First-principles data

crystal & symmetry & case & method & remark & result & observed \\
\hline
Mg3Te2Se (100) surface & Cmc21, No. 36 & - & G0W0 from r2SCAN, with the vacuum from r2SCAN & - & IP (G0W0) 7.44 eV; electron affinity χ at the G_0W_0 level 3.28 eV & - \\
In2HfBr6 (0001) surface & R-3, No. 148 & - & band alignment in G0W0 (on r2SCAN's bands) & - & IP (G0W0) 7.77 eV; electron affinity χ of the lowest-energy surface from G_0W_0 3.36 eV & - \\
Pr3TaO4Br6 & P63/m & (10-10) surface & band alignment in G0W0 (on r2SCAN's bands) & 4f levels left out & IP (G0W0) 9.33 eV; electron affinity χ of the lowest-energy surface from G_0W_0 4.10 eV & - \\
CaBiO3 (010) surface & P21/c, No. 14 & - & band alignment in G0W0 (on r2SCAN's bands) & about 0.8 eV less on a face of like energy; the crystal distorts in a learned potential & IP (G0W0) 5.64 eV; electron affinity χ at the G_0W_0 level 3.84 eV; O₂/H₂O redox energy at pH 7 relative to the G0W0 quasiparticle VBM 0.38 eV & - \\
Cd4TeSeS2 (102) surface & I-4, No. 82 & - & band alignment in G0W0 (on r2SCAN's bands) & - & IP (G0W0) 6.77 eV; electron affinity χ of the lowest-energy surface from G_0W_0 4.89 eV & - \\
silicon diselenide (SiSe2) & Fdd2, No. 43 & (111) facet & band alignment in G0W0 (on r2SCAN's bands) & from the mean of two faces 0.5 eV apart & IP (G0W0) 7.11 eV; electron affinity χ at the G_0W_0 level 3.28 eV; E_CBM − E(H⁺/H₂) at pH 7 (G0W0, vacuum energy scale) 0.75 eV; O₂/H₂O redox energy at pH 7 relative to the G0W0 quasiparticle VBM 1.85 eV; G₀W₀ minimum band-edge margin for overall water splitting at neutral pH on the lowest-energy surface 0.75 eV & - \\
ZrGeTe4 & Cmc21 & (010) surface & band alignment in G0W0 (on r2SCAN's bands) & - & IP (G0W0) 5.21 eV; electron affinity χ at the G_0W_0 level 4.55 eV; one-shot GW hole barrier ΔEv from InP for the most stable surface -0.77 eV; lower of the electron and hole barriers from InP (G0W0) -0.77 eV; conduction-band discontinuity ΔEC with respect to InP (one-shot GW, lowest-energy surface) -0.01 eV & - \\
rhombohedral aluminium carbide (11-20) surface & - & - & band alignment in G0W0 (on r2SCAN's bands) & - & IP (G0W0) 5.61 eV; electron affinity χ at the G_0W_0 level 3.19 eV & - \\
AgZn3InS5 (021) surface & P1, No. 1 & - & band alignment in G0W0 (on r2SCAN's bands) & a learned potential puts a cut that couldn't be used 0.09 J/m² lower & IP (G0W0) 7.06 eV; electron affinity χ of the lowest-energy surface from G_0W_0 4.42 eV & - \\
SrCa2O3 (10-12) surface & P-3m1, No. 164 & - & G0W0 from r2SCAN, with the vacuum from r2SCAN & - & IP (G0W0) 5.52 eV; electron affinity χ at the G_0W_0 level -0.49 eV & - \\
zinc cyanamide (ZnCN2) & R-3m, No. 166 & (01-12) facet & band alignment in G0W0 (on r2SCAN's bands) & - & IP (G0W0) 6.76 eV; electron affinity χ of the lowest-energy surface from G_0W_0 2.67 eV & - \\
AgCd3GaS5 & P1 & (021) surface & band alignment in G0W0 (on r2SCAN's bands) & a learned potential puts a cut that couldn't be used 0.07 J/m² lower & IP (G0W0) 7.04 eV; electron affinity χ of the lowest-energy surface from G_0W_0 4.74 eV & - \\
sodium tetraiodoaluminate (NaAlI4) & Pnma, No. 62 & (011) facet & band alignment in G0W0 (on r2SCAN's bands) & - & IP (G0W0) 8.12 eV; electron affinity χ of the lowest-energy surface from G_0W_0 2.32 eV & - \\
Ba2SiTe4 (10-1) surface & P21/m, No. 11 & - & band alignment in G0W0 (on r2SCAN's bands) & - & IP (G0W0) 5.04 eV; electron affinity χ at the G_0W_0 level 2.72 eV & - \\
SrCaSn (100) surface & Pnma, No. 62 & - & band alignment in G0W0 (on r2SCAN's bands) & about 0.9 eV more on a face of like energy & IP (G0W0) 2.72 eV; electron affinity χ at the G_0W_0 level 1.96 eV; one-shot GW hole barrier ΔEv from InP for the most stable surface -3.27 eV; lower of the electron and hole barriers from InP (G0W0) -3.27 eV & - \\
gallium(III) arsenide (GaAs) & - & (110) facet & band alignment in G0W0 (on r2SCAN's bands) & - & IP (G0W0) 5.74 eV; electron affinity χ at the G_0W_0 level 4.16 eV; E_CBM − E(H⁺/H₂) at pH 7 (G0W0, vacuum energy scale) -0.14 eV; O₂/H₂O redox energy at pH 7 relative to the G0W0 quasiparticle VBM 0.48 eV; G₀W₀ minimum band-edge margin for overall water splitting at neutral pH on the lowest-energy surface -0.14 eV & ionisation energy 5.5 eV (zinc blende, single crystal, (110) face, cleaved in UHV), electron affinity 4.07 eV (single crystal, (110) face, photoelectric threshold minus gap) \\
GeSe3 & P21/m & (100) surface & band alignment in G0W0 (on r2SCAN's bands) & about 0.5 eV more on a face of like energy; the crystal distorts in a learned potential & IP (G0W0) 4.89 eV; electron affinity χ at the G_0W_0 level 4.39 eV; O₂/H₂O redox energy at pH 7 relative to the G0W0 quasiparticle VBM -0.36 eV & - \\
zinc monoarsenide (ZnAs) & Pbca, No. 61 & (001) facet & band alignment in G0W0 (on r2SCAN's bands) & about 0.4 eV less on a face of like energy & IP (G0W0) 5.16 eV; electron affinity χ of the lowest-energy surface from G_0W_0 4.28 eV & - \\
Bi3InTa4O16 & P2 & (100) surface, against: CdTe & band alignment in G0W0 (on r2SCAN's bands) & - & IP (G0W0) 6.35 eV; electron affinity χ at the G_0W_0 level 1.91 eV; conduction-band discontinuity ΔEC with respect to CdTe (one-shot GW, lowest-energy surface) 2.58 eV; one-shot GW hole barrier ΔEv from CdTe for the most stable surface 0.05 eV; lower of the electron and hole barriers from CdTe (G0W0) 0.05 eV & - \\
strontium metatantalate (SrTa2O6) & Pm-3, No. 200 & (111) facet & band alignment in G0W0 (on r2SCAN's bands) & - & IP (G0W0) 7.16 eV; electron affinity χ of the lowest-energy surface from G_0W_0 3.21 eV & - \\
Ga2SiTe & I-42d & (110) surface & band alignment in G0W0 (on r2SCAN's bands) & - & IP (G0W0) 5.52 eV; electron affinity χ at the G_0W_0 level 3.96 eV & - \\
HeBa3In2O6 & I4/mmm & (001) surface & band alignment in G0W0 (on r2SCAN's bands) & - & IP (G0W0) 5.52 eV; electron affinity χ of the lowest-energy surface from G_0W_0 1.70 eV & - \\
ordered Ga1.75Al0.25O3 (110) surface & P-1, No. 2 & - & band alignment in G0W0 (on r2SCAN's bands) & - & IP (G0W0) 8.71 eV; electron affinity χ of the lowest-energy surface from G_0W_0 3.47 eV & - \\
rubidium fluosilicate (Rb2SiF6) & Fm-3m, No. 225 & (111) facet & band alignment in G0W0 (on r2SCAN's bands) & - & IP (G0W0) 11.29 eV; electron affinity χ of the lowest-energy surface from G_0W_0 -1.42 eV & - \\